Formula & Symmetry & System & Method & Remark & Surface energy σ [J m⁻²] \\
\hline
Co4PtNi & Pmm2 & (110) surface, 6.2 Å film & EAM (force field) & - & 2.14 \\
HfNb$_{2}$Mo$_{8}$(100) & C2/m & 7.8 Å film & vdW-DF3-opt1 & doubtful: it includes the strain energy of another functional's geometry & 3.32 \\
TaCo(10$\bar{1}$0) & P6$_{3}$/mmc & 12.9 Å film & EAM (force field) & - & 2.04 \\
gamma-MnO$_{2}$(001) & C2/m & 19.6 Å film & MS0 & not the ground state; doubtful: it includes the strain energy of another functional's geometry & 0.94 \\
ordered Cd$_{0.4}$Zn$_{0.6}$S$_{0.4}$Se$_{0.6}$(100) & Imm2 & 8.0 Å film & DFT (PBEsol) & - & 0.38 \\
Pb5SSe2Te2 & C2/m & (010) surface, 8.8 Å film & revTPSS & doubtful: it includes the strain energy of another functional's geometry & 0.31 \\
LuCo2Ge2 & I4/mmm & (100) surface, 7.7 Å film & DFT (r2SCAN) & - & 2.02 \\
Ti$_{4}$C$_{3}$Bi(11$\bar{2}$0) & R$\bar{3}$m & 7.9 Å film & DFT-LDA & doubtful: it includes the strain energy of another functional's geometry & 2.57 \\
Mg$_{2}$RuH$_{6}$(111) & Fm$\bar{3}$m & 7.6 Å film & vdW-DF-C09 & doubtful: it includes the strain energy of another functional's geometry & 0.77 \\
HfTa4Si3 & I4/mcm & (101) surface, 11.3 Å film & hybrid DFT (HSE06) & doubtful: it includes the strain energy of another functional's geometry & 2.07 \\
LiAg$_{3}$Ru$_{2}$O$_{6}$(010) & C2/m & 8.9 Å film & DFT (PBEsol) & - & 1.36 \\
Li$_{2}$YO$_{6}$I(11$\bar{2}$0) & R$\bar{3}$ & 7.7 Å film & DFT (r2SCAN) & - & 1.59 \\
AgZn$_{2}$GaS$_{4}$(100) & I$\bar{4}$2m & 11.0 Å film & DFT (PBEsol) & - & 0.78 \\
MnRu$_{2}$Sn(110) & Fm$\bar{3}$m & 8.7 Å film & DFT (PBEsol) & not the ground state & 2.07 \\
Ba$_{9}$Ga$_{4}$(110) & I4/m & 9.4 Å film & DFT (r2SCAN) & - & 0.53 \\
V2MoPd & P4/mmm & (110) surface, 10.8 Å film & DFT (PBEsol) & - & 2.41 \\
Sr$_{2}$MgS$_{3}$(10$\bar{1}$0) & P$\bar{3}$m1 & 7.0 Å film & DFT-LDA & doubtful: it includes the strain energy of another functional's geometry & 1.00 \\
BaZnSn$_{2}$(001) & Cmcm & 9.5 Å film & mBEEF & doubtful: it includes the strain energy of another functional's geometry & 0.56 \\
Mn$_{3}$Fe$_{3}$Ni$_{4}$(110) & P4/mmm & 5.2 Å film & PET-OMat-S (machine-learned potential) & - & 2.32 \\
Y$_{3}$AgZn$_{2}$(110) & P4/mmm & 5.0 Å film & r2SCAN+D3(BJ) & - & 1.35 \\
MgScGa(010) & Pnma & 8.7 Å film & DFT (r2SCAN) & - & 1.37 \\
V$_{2}$CSn MAX phase(11$\bar{2}$0) & - & 7.7 Å film & DFT (r2SCAN) & - & 2.06 \\
Ba$_{2}$SrCl$_{6}$(110) & Immm & 8.2 Å film & PET-OMat-S (machine-learned potential) & - & 0.16 \\
Rb$_{4}$NiO$_{4}$(010) & C2/m & 6.3 Å film & vdW-DF & doubtful: it includes the strain energy of another functional's geometry & 0.53 \\